DFT results

Calculations on Bi2 Cu1 K1 O6 in R32 with r²SCAN (remark: doubtful: it includes the strain energy of another functional's geometry) yield a mixing energy relative to CuBiO3 and KBiO3 in the R-3c structure of 81.25 meV per atom.